Task: estimate the r2SCAN result for LaFe4P12 [Im-3].
Answer: field gradient Vzz (La) 0.00 ×10²¹ V/m², field gradient Vzz (Fe) 2.13 ×10²¹ V/m², field gradient's asymmetry (Fe) 0.00, field gradient Vzz (P) -5.63 ×10²¹ V/m² and field gradient's asymmetry (P) 0.66

Q: What does r2SCAN give for SrCaZnF6 [No. 163]?
A: The field gradient Vzz (Sr) is -0.46 ×10²¹ V/m², the field gradient's asymmetry (Sr) is 0.00, the quadrupole coupling size (Sr) is 3.39 MHz, the highest NQR line (Sr) is 0.566 MHz, the field gradient Vzz (Ca) is 2.43 ×10²¹ V/m² and the field gradient's asymmetry (Ca) is 0.00.